First-principles data

An I atom (bonded to Al of the surface) of reacted TiI4 (split into I3Ti (on Al and O) and I (on Al)) on pristine (0001) facet of α-phase Al2O3 (adsorbate coverage of 0.73 per nm²) was studied in r2SCAN+rVV10 (remark: other products may be lower), where its bond length between adsorbate I and surface Al equals 2.55 Å and its vertical offset Δz from the highest non-H atom of the pre-adsorption surface equals 3.0 Å.